Simulation summary

With r²SCAN, we obtain for N solute atom in the Σ9 (221)/[11̄0] symmetric tilt GB of face-centred cubic Rh (most energetically favourable interstice, solute density of one atom per 0.87 nm²) (remark: this method missed its lab check) an energy change on moving the solute from an interstitial site in bulk Rh to the segregation site of -1.09 eV.